Calculated properties

According to r2SCAN meta-GGA, Ca$_{3}$Cu$_{4}$Ge$_{4}$ (space group Immm) has a formation energy from the elements of -0.43 eV/atom.
According to r2SCAN meta-GGA, the (110) surface of Rb3AsS3 (space group P213) has a surface energy σ of 0.23 J m⁻².
At the r²SCAN+rVV10 level, O$_{15}$Pb$_{5}$Ti$_{4}$Zr (space group P4) shows a shear modulus μ of 55 GPa and an elastic modulus (E) of 141 GPa.
At the r2SCAN meta-GGA level, the (100) facet of Cd$_{2}$S$_{3}$Zn (space group Imm2) shows a surface energy σ of 0.46 J m⁻².
At the r²SCAN+U level, O$_{5}$PSnV (space group P-1) shows a formation energy from the elements of -2.30 eV/atom.
At the r2SCAN meta-GGA level, Sc3Ge2S (space group Immm) shows a formation energy from the elements of -1.25 eV/atom.
According to r2SCAN meta-GGA, the (121) facet of HfVW (space group Imma) has an electron work function of 3.88 eV.
At the r2SCAN meta-GGA level, tetragonal DyCr2Si2C (space group P4/mmm, #123) (remark: 4f moments left out) shows a total magnetic moment per atom of 0.00 μB per atom.
At the r²SCAN+rVV10 level, Ag$_{2}$GeHgSe$_{4}$ (space group P1) shows a bulk modulus B$_{0}$ of 39 GPa.
At the r2SCAN meta-GGA level, Ti8Nb (space group C2/m) shows a calculated E$_{gap}$ of 0.00 eV.
According to r2SCAN meta-GGA, Br$_{2}$GeSr$_{3}$ (space group Immm) has a bulk modulus B$_{0}$ of 26 GPa.
At the r2SCAN meta-GGA level, Ba$_{2}$MnO$_{4}$ (space group I4/mmm) shows a formation energy from the elements of -2.60 eV/atom.
According to r2SCAN meta-GGA, Al$_{2}$Mg$_{2}$Se$_{3}$Te$_{2}$ (space group P-3m1) has a cell volume per atom of 26.7 Å^3/atom.
According to HSE06 hybrid DFT, MgO$_{4}$Te (space group P2/c) has a calculated lowest direct bandgap of 3.73 eV and a calculated electronic band gap E$_{g}$ with SOC included of 3.62 eV.
At the r²SCAN+rVV10 level, AgGaMg$_{2}$Se$_{4}$ (space group I-42m) shows a shear modulus μ of 17 GPa and an elastic modulus (E) of 46 GPa.
According to r2SCAN meta-GGA, cubic Laves phase Co$_{2}$Nb has a largest site-resolved magnetic moment of 1.60 μ_B, a μ_0M_s of 1.00 T, a magnitude of the spin polarisation of the Fermi-level density of states of 4 % and an energy advantage of parallel spin alignment over the best alternative arrangement of 67 meV per magnetic atom.